Cu3VS3Te (R3m) / LDA+U / bulk modulus: 47 GPa